{"compound": "Zn₂PtAg", "space_group": "P4/mmm", "method": "LAK", "density of electronic states g(E) within roughly 0.2 eV on either side of the Fermi level [states/eV per atom]": 0.263}
{"compound": "CoGeSi", "space_group": "P2₁/m", "method": "HISS", "density of electronic states g(E) within roughly 0.2 eV on either side of the Fermi level [states/eV per atom]": 0.199}
{"compound": "Y₆AlSn", "space_group": "P4/mmm", "system": "in the Sc₆AlSn lattice", "method": "HSE06", "density of electronic states g(E) within roughly 0.2 eV on either side of the Fermi level [states/eV per atom]": 0.851}
{"compound": "FeCd₂", "space_group": "Cmcm", "system": "in the FeZn₂ lattice", "method": "HSE06", "density of electronic states g(E) within roughly 0.2 eV on either side of the Fermi level [states/eV per atom]": 0.266, "spin polarisation near the Fermi level [%]": -16.48, "largest local spin magnetic moment μ_spin [μ_B]": 2.889}
{"compound": "VCrPt₄", "space_group": "Pmmm", "system": "uniaxially strained by -3% along [010]", "method": "AM05", "density of electronic states g(E) within roughly 0.2 eV on either side of the Fermi level [states/eV per atom]": 0.895, "spin polarisation near the Fermi level [%]": 20.33, "largest local spin magnetic moment μ_spin [μ_B]": 1.686}
{"compound": "RuRhGa₂", "space_group": "P4/mmm", "method": "PBEsol+SOC", "density of electronic states g(E) within roughly 0.2 eV on either side of the Fermi level [states/eV per atom]": 0.385}
{"compound": "PdAgN₂", "space_group": "P6₃/mmc", "method": "LDA", "density of electronic states g(E) within roughly 0.2 eV on either side of the Fermi level [states/eV per atom]": 0.782}
{"compound": "AuPt", "space_group": "P-6m2", "method": "HSE06", "density of electronic states g(E) within roughly 0.2 eV on either side of the Fermi level [states/eV per atom]": 0.545, "average v_F [10⁵ m/s]": 6.472}
{"compound": "In₄SbN₃", "space_group": "Pm-3m", "method": "PBEsol", "density of electronic states g(E) within roughly 0.2 eV on either side of the Fermi level [states/eV per atom]": 0.451}
{"compound": "ScZn₂Ga", "space_group": "P4/mmm", "method": "LDA", "density of electronic states g(E) within roughly 0.2 eV on either side of the Fermi level [states/eV per atom]": 0.553, "average v_F [10⁵ m/s]": 5.792}
{"compound": "Ti₂TaS₅Se", "space_group": "P3m1", "method": "LDA", "density of electronic states g(E) within roughly 0.2 eV on either side of the Fermi level [states/eV per atom]": 0.351}
{"compound": "Y₂FeZnC", "space_group": "P4/mmm", "method": "optB86b-vdW", "density of electronic states g(E) within roughly 0.2 eV on either side of the Fermi level [states/eV per atom]": 0.419}
{"compound": "B20 PtAl", "space_group": "P2₁3", "system": "ε_biax = +0.8% in the (111) plane", "method": "HSE06", "density of electronic states g(E) within roughly 0.2 eV on either side of the Fermi level [states/eV per atom]": 0.157, "strain energy per atom [meV atom⁻¹]": 1.833, "average in-plane normal stress (+ tensile, − compressive) [GPa]": 2.552}
{"compound": "SrAl₄", "space_group": "I4/mmm", "system": "in the SrMg₄ lattice", "method": "HSE12", "density of electronic states g(E) within roughly 0.2 eV on either side of the Fermi level [states/eV per atom]": 0.431}
{"compound": "AuCu₂Sn", "space_group": "Amm2", "method": "PBEsol", "density of electronic states g(E) within roughly 0.2 eV on either side of the Fermi level [states/eV per atom]": 0.261, "VRH shear modulus G [GPa]": 23.49, "modulus of elasticity (Hill average) [GPa]": 66.15, "Poisson's ratio (Hill)": 0.408, "polycrystalline longitudinal sound velocity [km/s]": 3.588, "v_t (polycrystal) [km/s]": 1.414}
{"compound": "HfV₂C", "space_group": "Cmmm", "method": "MVS", "density of electronic states g(E) within roughly 0.2 eV on either side of the Fermi level [states/eV per atom]": 0.634, "average v_F [10⁵ m/s]": 3.223}